DFT results

At the HSE12 level, In₄GeS₃ (I4/mmm) (+2% uniaxial strain along [100]) shows a computed band gap of 0.0 eV.

At the GGA-PBEsol level, Nb₅Pd (Cmmm) (+1% biaxial strain in the (010) plane) shows a density of states within about 0.2 eV of the Fermi level of 0.849 states/eV per atom, an energy relative to the unstrained cell of 2.734 meV/atom and a mean in-plane stress, positive in tension of 2.656 GPa.

According to r²SCAN, KLiGeF₆ (P312) has a volume of 14 Å³ per atom.

At the r²SCAN level, ZrIrAuZn (I-4m2) (remark: doubtful) shows a resistivity at 300 K of 53 μΩ cm.

At the HSE level, BeInAlSe2S2 (C2) shows a computed band gap of 2.8 eV.

At the GGA-PBEsol level, Ba₄PBiO (I4mm) (+0.75% shear strain between [100] and [001]) shows a lowest optical phonon at the zone centre (negative if imaginary) of 25.24 cm⁻¹.

According to r2SCAN+D3(BJ)-ATM, Al₄NP₂As (Pmm2) (-1% uniaxial strain along [001]) (remark: doubtful) has a mean electronic relative permittivity of 7.714 and a long-wavelength refractive index (mean over directions) of 2.777.

According to r²SCAN, In₂PbCl₆ (R3) has a density of 4.118 g/cm³, a mean distance to the nearest neighbour of 2.634 Å, a lattice constant a of 7.204 Å, a lattice constant c of 17.48 Å and a mean distance from the Cl site to its first shell of neighbours of 2.770 Å.

According to OFR2, CsVAs₂ (Fd-3m) has a formation energy of -0.3 eV per atom.

According to PBEsol+DMFT, Zr₂NbAu (P4/mmm) has a largest lasting moment of a d shell in the paramagnet of 0.160 μB, a largest instantaneous moment of a d shell of 1.760 μB and a mass enhancement of the quasiparticles of 1.052.

According to r²SCAN, ordered AlSb₀.₅As₀.₅ (P4/mmm) (remark: doubtful: the cell and its end members may not have kept one structure) has an energy of mixing from AlAs and AlSb in the Fm-3m structure of 71.02 meV/atom.

According to OFR2, Zr₄MoAl₃ (I4/mmm) has a density of states within about 0.2 eV of the Fermi level of 0.544 states/eV per atom.